Calculated properties

With r²SCAN+rVV10, we obtain for the band of the Hf-N stretch of N bonded to two C and Hf (mixed with the rock of CH3 bonded to N; rock of CH3 bonded to C; one mode per cell) at the reacting site after the step N-H* + Hf(NEtMe)4 → N-Hf(NEtMe)3* + HNEtMe on AlN(10-10), with one NH2 on each top Al and one H on each top N (0.9 nm² cell) (remark: noisy force constants; the product may have lower forms) a Cartesian force constant between the bond's two atoms (along the bond) of 12.6 eV/Å² and a share of the named motion in the band of 21 %.